At the r²SCAN level, a Ga atom (bonded to 4 O; 3.46 Å from the defect) at an O vacancy (charge 0; the missing O was bonded to 1 In, 2 Ga and 1 Zn; nearest metals Ga at 1.5 Å, Ga at 1.7 Å, Zn at 2.2 Å, In at 2.4 Å and Ga at 3.5 Å) in InGaZnO₄ with an amorphous structure (remark: such values missed their lab check; a learned potential made the glass) shows a C_Q(⁷¹Ga) of 17.7 MHz and a quadrupolar asymmetry of 0.58.